DFT results

La₂ScTa in Pmm2, #25, with the lattice vectors of La₂ScV | DFT (LDA) (remark: doubtful) | electronic density of states near the Fermi level (within about 0.2 eV) 1.448 states/eV per atom
CuS in P42/mmc | DFT (r2SCAN) | electronic density of states near the Fermi level (within about 0.2 eV) 0.379 states/eV per atom | average vF 6.411 10⁵ m/s
Ag₆InSn in P4/mmm, #123, +1.5% isotropic strain within the (001) plane | DFT (LDA) (remark: doubtful) | electronic density of states near the Fermi level (within about 0.2 eV) 0.305 states/eV per atom | strain energy per atom 0.907 meV atom⁻¹
ScPb₂SbS₆ in Fm-3m, #225 | DFT (PBE) | electronic density of states near the Fermi level (within about 0.2 eV) 0.324 states/eV per atom
HfNiSi₂ in P4/mmm, #123, with the lattice vectors of TiNiSi₂ | DFT (PBE) | electronic density of states near the Fermi level (within about 0.2 eV) 0.380 states/eV per atom | average vF 5.598 10⁵ m/s | highest spin moment of any atom 0.000 μB
TaVSe₅ in I4mm, #107 | DFT (PBEsol) | electronic density of states near the Fermi level (within about 0.2 eV) 0.665 states/eV per atom
NbSSe, freestanding sheet, isotropic in-plane strain of -1.5% | DFT (LDA) | electronic density of states near the Fermi level (within about 0.2 eV) 0.871 states/eV per atom | strain energy per atom 6.707 meV atom⁻¹ | avg. in-plane σ2D (tension > 0) -2.220 N/m
CoNiSnSi in P4mm, #99, with the lattice vectors of CoNiGeSi | LAK (remark: doubtful) | electronic density of states near the Fermi level (within about 0.2 eV) 0.420 states/eV per atom
Ag6AlBi in Pmm2, -0.75% uniaxial strain along [010] | revPBE | electronic density of states near the Fermi level (within about 0.2 eV) 0.282 states/eV per atom
TaSi₄C₅ in P3m1, #156 | GFN1-xTB (tight binding) | electronic density of states near the Fermi level (within about 0.2 eV) 0.318 states/eV per atom
TaPbSe₂ in P-6m2, #187, -2% [11-20] uniaxial strain | DFT (LDA) | electronic density of states near the Fermi level (within about 0.2 eV) 0.371 states/eV per atom | average vF 5.038 10⁵ m/s | uniaxial normal stress (compression negative) -2.719 GPa
HfTa₃Si₄ in Pmm2, #25 | DFT (PBE) | electronic density of states near the Fermi level (within about 0.2 eV) 0.454 states/eV per atom